CsCl-type LaIn (Pm-3m, cubic) by r2SCAN → cell volume per atom 31.0 A^3/atom
TiVS2Se2 (P-3m1) by r2SCAN+D3(BJ) → cell volume per atom 19.6 A^3/atom